{"compound": "(100) CsHO surface", "space_group": "Pnma", "system": "film thickness 4.4 Å", "method": "HSE06", "specific surface energy [J m⁻²]": 0.13}
{"compound": "Ti2Ir2SiGe", "space_group": "P-6m2", "method": "LDA", "ΔEf [eV atom⁻¹]": -0.85}